DFT results

Crystal & Symmetry & Method & V/N [Å3/atom] \\
\hline
Rb2CuTaTe4 & Fddd & r2SCAN+rVV10 & 36.1 \\